First-principles data

Q: What does r2SCAN give for tetragonal AsSc₄Se₃ (space group No. 139)?
A: The density is 5.00 g/cm3, the energy relative to competing phases is 11 meV/atom, the E_coh per atom is 5.11 eV atom⁻¹ and the N(E_F) is 0.45 per eV per atom.

Q: What does r2SCAN give for a monoclinic Ga₃N₄Sc(10-1) slab (space group No. 8)?
A: The surface formation energy is 1.7 J m-2.